V2Fe3Si (space group P63/mmc) by r2SCAN + spin-orbit coupling → magnetocrystalline anisotropy energy per unit volume -0.16 MJ/m³, magnetic anisotropy energy (MAE) -0.015 meV per magnetic atom
Ru2AgSrO8 (space group C2/m, no. 12) by DFT-r2SCAN → quadratic spin-wave dispersion coefficient 144 meV Å², magnetic exchange stiffness (A_ex) 0.88 pJ/m